Q: What does PBEsol give for the Al5Pd2Zr (100) surface (I4/mmm) (film 6.1 angstroms in thickness)?
A: The workfunction is 4.54 eV.

Q: What does r2SCAN+SOC give for the PtIrTiMg (100) surface (I-4m2) (film 10.3 angstroms in thickness)?
A: The workfunction is 4.47 eV.

Q: What does HSE03 give for a (110)-oriented slab of ZnAgAu2 (ca. 10 Å thick, outermost silver exchanged for indium)?
A: The workfunction is 4.53 eV.

Task: estimate the optPBE-vdW result for the Ta2TiTe4 (110) surface (C2/m) (film 6.9 angstroms in thickness).
Answer: workfunction 4.58 eV

Task: estimate the HSE06 result for the SnHf4C2Se (11-20) surface (P-6m2) (film 8.4 angstroms in thickness).
Answer: workfunction 3.69 eV

Q: What does PBEsol give for a (110)-oriented slab of NbTi (ca. 14 Å thick, outermost niobium exchanged for zinc)?
A: The workfunction is 3.73 eV.

Task: estimate the PBEsol result for the Sn4CuNiCa2 (010) surface (Amm2) (film 10.9 angstroms in thickness).
Answer: workfunction 3.85 eV

Q: What does r²SCAN give for a (100) film of Fe2CoPdNi2 (about 11 Å thick (on the ordered crystal's own axes), with Ir for the outermost Ni)?
A: The workfunction is 4.73 eV.

Q: What does HSE03 give for the Sn2CuLa8 (010) surface (P-1) (film 19.3 angstroms in thickness)?
A: The workfunction is 3.16 eV.

Q: What does PBEsol give for a (100)-oriented slab of Mo4W5 (ca. 9 Å thick, outermost tungsten exchanged for tantalum)?
A: The workfunction is 4.22 eV.

Task: estimate the PBEsol+SOC result for the Co2CaB2N (100) surface (I4/mmm) (film 3.4 angstroms in thickness).
Answer: workfunction 4.14 eV

Task: estimate the PBEsol result for the GaCu2La2 (101) surface (P4/mbm) (film 5.2 angstroms in thickness).
Answer: workfunction 2.60 eV

Task: estimate the optB86b-vdW result for the Zn2PdTa (110) surface (P4/mmm) (film 10.1 angstroms in thickness).
Answer: workfunction 4.67 eV

Q: What does r²SCAN give for the (110) surface of Ba2SrCa (P4mm) (10.1 Å film)?
A: The workfunction is 2.46 eV.

Q: What does PBEsol give for a (100)-oriented slab of Pt4La4Sr (around 10 Å in thickness, indices relative to the ordered structure's axes, outermost La exchanged for Sc)?
A: The workfunction is 3.33 eV.

Task: estimate the LDA result for the (110) surface of MnFeAl2 (Fm-3m) (8.2 Å film).
Answer: workfunction 4.75 eV